- RhFeNi2O6 in R3, Pb substituting for Rh, 1 in 4: r2SCAN calculated energy separation between the highest filled and lowest empty states 0.000 eV
- Hg2ZnSTe2 in Cm, Sb on the Te site (site 2 of 4), site fraction 1/12: HSE06 (remark: doubtful: the moment doesn't fit the electron count, so bands are partly filled on this k-mesh) calculated energy separation between the highest filled and lowest empty states 0.000 eV, total magnetization of the cell 0.511 μ_B, largest single-site spin moment (m_max) 0.097 μ_B
- Ti2Fe2IrRhAl2 in P-4m2, neutral Ir-on-Al antisite defect, 32 atoms/cell: PBEsol calculated energy separation between the highest filled and lowest empty states 0.000 eV
- InSb3S2Te4 in P1, neutral vacancy on the Te sublattice (next to 1 S, 3 Sb and 2 Te), 30 atoms/cell: PBEsol+D3(BJ) calculated energy separation between the highest filled and lowest empty states 0.000 eV